compound	system	functional	minimum center–ligand bond length r(B–C) [Å]	largest B–C separation between centre and ligand [Å]	minimum C-B-C angle [°]	largest angle subtended at B by two C atoms [°]
gaseous BMe2Ph	name: dimethyl(phenyl)borane	ωB97X-D3(BJ)	1.572	1.578	118	121